Calculated properties

At the r²SCAN+rVV10 level, the polar Pca2₁ phase of HfO2 with 12.5 cat.% Gd and compensating vacancies on 3.12% of O sites (clamped to the polar phase's (111) plane at +2% biaxial strain, in its own lowest orientation, one quasi-random Hf28Gd4O62 cell) shows a Bader charge of Gd (average) of 2.21 e, a Bader charge of Hf (average) of 2.72 e and a Bader charge of O (average) of -1.37 e.
According to HSE06 (relaxed in HSE06), hydrogen interstitial defect in amorphous In-Ga-Zn oxide of metal composition In:Ga:Zn = 10:1:1 (177-atom sample no. 1, Fermi level at the conduction band minimum, against ½H2) (remark: a learned potential made the glass; the activation energy is too high, to judge by measurements) has a formation plus migration energy for long-range diffusion, from the lowest-energy site, charge state +1 of -0.16 eV.
According to PBE0-D3(BJ)//ωB97X-D3(BJ), the gas-phase ligand exchange NiCp(NO) + Al(CH3)3 → Ni(CH3)(NO) + Al(CH3)2Cp (remark: not checked against measurements; spin-contaminated) has a ΔH_r(T = 298 K) of 137.2 kJ mol⁻¹.
According to LAK on r²SCAN geometries, a Ga atom (bonded to 4 O at 1.80 to 1.89 Å) (the lower in coupling of 2 such) in amorphous 1:2:1 indium-gallium-zinc oxide (defect-free, quenched sample 5) (remark: such values missed their lab check; a learned potential made the glass) has a nuclear quadrupole coupling constant C_Q of ⁷¹Ga of 17.5 MHz.
At the optB88-vdW//rev-vdW-DF2 level, bond cleavage in O3* to yield O2* and O* on Ir(111) with an acetylacetonate adlayer of 1.9 ligands nm⁻² (1.61 nm² cell, acac: acetylacetonate) (remark: the same calculation in rev-vdW-DF2 missed its lab check on clean surfaces' barriers; an adsorbed state may be short-lived; no saddle was found on the path) shows an E_max(proposed path) − E(separately adsorbed products) of 2.31 eV.
At the rev-vdW-DF2 level, CoH(PF3)4 adsorbed on Si-terminated CoSi2(111) precovered with 16.1 Si per nm² (1.49 nm² cell) (remark: this method missed its lab check on clean surfaces) shows a surface binding energy of the adsorbate, E_b (negative if bound) of -0.53 eV and a ΔΔE_ads vs. clean surface (positive = weaker binding) of 0.02 eV.
At the r2SCAN level, diffusion of the interstitial H in bulk C54 TiSi2 (remark: this method missed its lab check) shows a migration barrier E_m of 0.39 eV.
According to optB88-vdW//rev-vdW-DF2, the reaction Hf(HN(CH3)2)(N(CH3)2)Cp(NH)* → Hf(N(CH3)2)Cp(NH)* + HN(CH3)2* on Hf/N-terminated HfN(100) (remark: the same calculation in rev-vdW-DF2 missed its lab check) has an activation energy (E_a) relative to the adsorbed reactant state of 0.09 eV.
According to HSE06 + transition-state theory with a kT/h prefactor, an O vacancy near the (0001)-oriented 4H-SiC/Al2O3 interface (0.5 Å into the amorphous Al2O3 from interface 2, the C face, (000-1), of 4H-SiC against Al2O3, total charge +1, reaction: H in the O vacancy → the vacancy + H on a nearby anion) (remark: one path at one site in one model; the products have a lower arrangement; not checked against measurements) has a decadic logarithm of the ZPVE-corrected rate constant of the reverse reaction in s⁻¹ at 125 °C of 8.6 and a decadic logarithm of the ZPVE-corrected rate constant of the reverse reaction in s⁻¹ at 400 °C of 10.6.
At the ωB97M-V//ωB97X-D3(BJ) level, the protonolysis reaction Sn(CH3)4(g) + HCOOH(g) → Sn(HCOO)(CH3)3(g) + CH4(g) shows a ΔH_r(T = 298 K) of -95.3 kJ mol⁻¹, a Gibbs free energy of the products relative to the reactants at 100 °C and 1 bar of -89.9 kJ mol⁻¹, a Gibbs free energy of the products relative to the reactants at 200 °C and 1 bar of -87.9 kJ mol⁻¹, a Gibbs free energy of the products relative to the reactants at 300 °C and 1 bar of -85.9 kJ mol⁻¹ and a Gibbs free energy of the products relative to the reactants at 400 °C and 1 bar of -83.8 kJ mol⁻¹.
At the optB86b-vdW on r²SCAN geometries level, a calcium substitutional on niobium (CaNb) in NbSi2 (P6222, #180) (remark: not checked against measurements) shows a defect formation energy of dissolved Ca, chemical potentials fixed by bulk Ca and bulk Nb of 2.72 eV.
According to PBEsol on HSE06 geometries, the fluorine–fluorine complex (FO–FO) in θ-Al2O3 (C2/m, #12) (charge +1, spin 1/2, on the O site with 3 Al at a mean 1.83 Å and the O site with 3 Al at a mean 1.79 Å, about C1 symmetry, nucleus: F with 3 Al at 1.85 to 2.12 Å, part of the defect, 1.85 Å from the atom with the most spin) (remark: this charge is never the stable one) has a site spin magnetisation (Voronoi-cell integration) of 0.065 electrons.
At the ωB97M-V/SMD//B3LYP-D4 level, the aqueous cleavage of the Si-O bond of Si(OH)2-O in the ring Si(OH)2O(SiH2O)3 (a cluster model of SiO2) by HF2⁻ with NH4⁺ (3 further explicit waters, etchant at 1 mol/L, its parts already together, an alternative to the lowest path found, associative path) (remark: this method missed its lab check) shows an activation free energy at 25 °C (largest rise from the reactants or any earlier minimum) of 51.6 kJ mol⁻¹.
At the rev-vdW-DF2 level, the band of the symmetric Si-C stretch of CH3 bonded to Ru and Si (one mode per cell) at the reacting site before the step Cl* + SiMe3* → SiMe3Cl (earlier: SiMe3Cl dissociates at its bond to Cl) on Ru(0001) with no preadsorbed species (1.0 nm² cell) (remark: such values missed their lab check in r2SCAN+rVV10) shows a harmonic vibrational wavenumber ν̃ of 559 1/cm.
At the LAK on r²SCAN geometries level, an O atom (bonded to 1 In, 1 Ga and 1 Zn at 1.83 to 2.19 Å) in amorphous In-Ga-Zn oxide (In:Ga:Zn = 2:1:1) (defect-free, quenched sample 8) (remark: such values missed their lab check; a learned potential made the glass; the sign means little, as η is near 1) shows a ¹⁷O quadrupole coupling constant (C_Q) of 3.21 MHz.
At the r²SCAN+rVV10 level, GaN in the flat-layer P6_3/mmc-type hexagonal structure (planarity imposed), with Li on 4.17% and Nb on 4.17% of cation sites (stress-free, one quasi-random Ga44Li2Nb2N48 cell) shows an effective coordination number around Ga of 3.6, a d_mean(Ga), bond length of 1.940 Å, an effective coordination number around Li of 3.6, a d_mean(Li), bond length of 2.026 Å, an effective coordination number around Nb of 4.0 and a d_mean(Nb), bond length of 1.970 Å.
At the r2SCAN level, an O atom (bonded to 3 In and 1 Ga; 3.51 Å from the defect) at an O vacancy with one H 3.2 Å away (charge -1; as H on metal; the missing O was bonded to 3 In and 1 Ga; the metals nearest to the vacant site are Ga at 1.7 Å, In at 1.8 Å, In at 2.5 Å, Ga at 3.6 Å and Ga at 3.7 Å) in amorphous In-Ga-O with In:Ga = 1:1 (remark: not checked against measurements; a learned potential made the glass; metals trap two of the electrons, and in HSE06 such forms are almost never as stable as charge +1; without the cell's charged background, about 0.2 eV higher per unit of positive charge; with the core hole its sign may differ) shows an O 1s binding energy shift without final-state effects, relative to the O average in the defect-free film of -0.04 eV and an initial-state O 1s core-level shift (CLS) from the same atom's binding energy in the pristine structure of -0.19 eV.
At the RPBE//rev-vdW-DF2 level, Al(N(CH3)2)2F on D023-ZrAl3(110), Al-terminated (remark: the same calculation in rev-vdW-DF2 missed its lab check) shows a surface binding energy of the adsorbate, E_b (negative if bound) of -1.70 eV and an E_f [Al(s)/CH4(g)/NH3(g)/HF(g)/H2(g) references] of 1.28 eV.
At the LC-ωPBE-D3(BJ)/SMD//B3LYP-D4 level, aqueous Sc-O scission with HF2⁻ as the etching species (ScF2(H2O)-OSc(OH)2(H2O) cluster for Sc2O3) (3 further explicit waters, etchant at 1 mol/L, a path on which the metal first binds the new group) (remark: this method missed its lab check; the metal has fewer neighbors than in many solids, so may react far more easily than its film; the metal may hold too few waters; ωB97M-V's barriers on metals are below measured ones; forms with a further bridge, which can be much lower, were left out) shows an activation free energy at 25 °C (largest rise from the reactants or any earlier minimum) of 35.4 kJ mol⁻¹ and a log10 of the Eyring rate constant per bond (s⁻¹) at 25 °C and 1 M etchant of 6.6.
According to HSE06, the germanium–niobium complex (GeZr–NbZr) in baddeleyite (ZrO2) (charge 0, spin 1/2, about C1 symmetry, nucleus: Zr with 7 O at 2.05 to 2.28 Å, 3.65 Å from the atom with the most spin) (remark: this charge is never the stable one) has a site spin magnetisation (Voronoi-cell integration) of 0.011 electrons, a s-projected spin magnetization within the atom's PAW sphere of 0.002 electrons, a local p-channel spin population (PAW-sphere projection) of 0.001 electrons and a d-orbital spin population in the atom's PAW sphere of 0.009 electrons.
At the HSE06 level, the gallium–chromium complex (Ga_Si–Cr_i) in diamond cubic Si (charge 0, spin 5/2, about C3v symmetry, nucleus: Si with 4 Si at 2.32 to 2.42 Å and 1 Cr at 2.50 Å, 2.5 Å from the atom with the most spin, mean of 3 alike) shows a site spin magnetisation (Voronoi-cell integration) of 0.088 electrons, a s-projected spin magnetization within the atom's PAW sphere of -0.005 electrons, a local p-channel spin population (PAW-sphere projection) of 0.014 electrons and a d-orbital spin population in the atom's PAW sphere of 0.010 electrons.
At the rev-vdW-DF2 level, solid Ca(C5Me5)2(C4H10O) (C4H10O has SMILES CCOCC) (molecular crystal, space group P212121, 4 formula units per primitive cell, hypothetical packing copied from the Sr analogue, an ordered model of a disordered crystal) (remark: this method missed its lab check on differences between like compounds; this functional's sublimation energies depend on the pseudopotentials) shows a static sublimation energy without vibrational contributions of 146.1 kJ mol⁻¹, a ΔH_subl at 298 K (est., static energy less 2RT) of 141.2 kJ mol⁻¹, an E_coh (relative to isolated molecules at the in-crystal geometry) of 152.4 kJ mol⁻¹ and a molecular relaxation energy (gas-phase minimum minus isolated molecule at its crystal geometry) of -6.3 kJ mol⁻¹.
According to RPBE//rev-vdW-DF2, H2 on Si-terminated tetragonal WSi2(112) with 4.8 CH nm⁻² preadsorbed (1.24 nm² cell) (remark: the same calculation in rev-vdW-DF2 missed its lab check on clean surfaces; the surface itself rearranges) has a surface binding energy of the adsorbate, E_b (negative if bound) of 0.03 eV and a ΔΔE_ads vs. clean surface (positive = weaker binding) of 0.01 eV.
At the r2SCAN level, an ordered alloy with Pt on 1 of 16 Cu sites in Cu (Fm-3m, #225) (neutral Cu15Pt cell of symmetry Im-3m, in tension along [110], other stresses relaxed) shows a transverse strain perpendicular to the loading direction and to [001] at 1% tensile strain of 0.1 %, a transverse strain perpendicular to the loading direction and to [001] at 2.5% tensile strain of 0.4 %, a transverse strain perpendicular to the loading direction and to [001] at 5% tensile strain of 0.8 %, a transverse strain perpendicular to the loading direction and to [001] at 6.2% tensile strain of 1.1 %, a transverse strain perpendicular to the loading direction and to [001] at 7.5% tensile strain of 1.4 % and a transverse strain perpendicular to the loading direction and to [001] at 8.8% tensile strain of 1.8 %.
At the HSE06 on r²SCAN geometries level, an O atom (bonded to 3 Ga; 3.38 Å from the defect) at an O vacancy with one H 2.2 Å away (charge -1; as H on metal; the missing O was bonded to 2 Ga and 1 Zn; the metals nearest to the vacant site are Ga at 1.6 Å, Ga at 1.7 Å, Zn at 2.4 Å, Ga at 3.0 Å and Ga at 3.1 Å) in amorphous Ga-Zn-O with Ga:Zn = 5:1 (remark: such values missed their lab check; a learned potential made the glass; metals trap two of the electrons) shows a ¹⁷O quadrupole coupling constant (C_Q) of 5.09 MHz.
According to HSE06, the aluminum–aluminum complex (AlLa–AlLa) in hexagonal La2O3 (charge +1, spin 1/2, about C1 symmetry, nucleus: Al with 4 O at 1.77 to 1.86 Å and 1 Al at 2.65 Å, part of the defect, 5.96 Å from the atom with the most spin) has a ²⁷Al C_Q of 12.2 MHz, an asymmetry parameter of the electric-field-gradient (EFG) tensor of 0.26 and a site spin magnetisation (Voronoi-cell integration) of 0.000 electrons.
According to harmonic transition-state theory on optB88-vdW//rev-vdW-DF2, the decomposition of surface-bound HCOOH to surface-bound HCOO and H on Mo(110) with 7.1 coadsorbed CO per nm² (1.12 nm² cell) (remark: the same calculation in rev-vdW-DF2 missed its lab check on clean surfaces' barriers; the layer rearranges into a higher form than its reference, and a lower one may exist) has a log10 of the forward rate constant in s⁻¹ at 200 °C of 7.9, a log10 of the forward rate constant in s⁻¹ at 300 °C of 8.8, a log10 of the forward rate constant in s⁻¹ at 400 °C of 9.5 and a log10 of the reverse reaction rate per site in s⁻¹ at unit coverages and 300 °C of 0.1.
According to rev-vdW-DF2, the reaction SiCl3OCH(CH2N(CH3)2)(CH3)* → SiCl2OCH(CH2N(CH3)2)(CH3)* + Cl* on Ni/Si-terminated NiSi(010) (axes b < a < c) (remark: this method missed its lab check; the surface itself rearranges; it probably has a faster way to split; DFT didn't follow the whole path) has an activation energy (E_a) relative to the adsorbed reactant state of 0.65 eV and a transition-state energy relative to the gas-phase reactant of -0.77 eV.
At the HSE06 level, S on O's site in beta-Ga2O3 (C2/m) (on the O site with 3 Ga neighbours at a mean 1.91 Å, net spin 0 μB at charge +4 and 1 μB at charge +3, in a metastable form at charge +4) (remark: it has rearranged away from the named sites; the same atoms are lower as another defect; a lower electronic state was found; one charge is never the lowest (negative U); one vibration describes it poorly; from an extrapolated curve; such barriers missed their lab check, and real ones can be far lower) shows an E_b,n (classical, CC diagram, q = +4 before capture) of 0.01 eV and a Marcus barrier for conduction-band electron capture by the +4 charge state of 0.02 eV.
According to HSE06 on r²SCAN geometries, an O atom (bonded to 3 In and 1 Zn; 2.66 Å from the defect) at an O vacancy holding one H (charge +1; as H on metal; the missing O was bonded to 4 In; nearest metals In at 1.9 Å, In at 2.1 Å, In at 2.4 Å, In at 2.6 Å and In at 3.3 Å) in amorphous In-Zn-O with In:Zn = 2:1 (remark: such values missed their lab check; a learned potential made the glass; the sign means little, as η is near 1) has a ¹⁷O quadrupole coupling constant (C_Q) of -2.56 MHz.
At the PBEsol on HSE06 geometries level, Si on C's site next to interstitial F in 4H-SiC (P63mc) (4H polytype, charge 0, spin 1/2, on the hexagonal site of C, about Cs symmetry, nucleus: Si with 3 C at 1.84 to 1.86 Å and 1 Si at 2.24 Å, 2.24 Å from the atom with the most spin) (remark: this charge is never the stable one; the isotropic part lacks core polarization) shows an isotropic hyperfine interaction with the ²⁹Si nucleus of -83.8 MHz and an axial component b of the ²⁹Si hyperfine tensor (A∥ = a + 2b) of -32.4 MHz.
According to HSE06-D3(BJ)//r²SCAN+rVV10, the etch step (*N)2(*NH)SiF + HF(g) + NH3(g) → (*N)(*NH)SiF2 + *NH + NH3(g) (HF breaking the Si-N back bond (to *N), with NH3 as the proton's relay) on β-Si3N4(0001) surface with 6.0 OH groups and 6.0 NH groups per nm² (1.50 nm² cell) (remark: r2SCAN+rVV10 missed its lab check on barriers; a proton is already shared or passed in the adsorbed state; the surface is metastable, as it has a lower form) has an activation energy from the adsorbed state of 1.22 eV.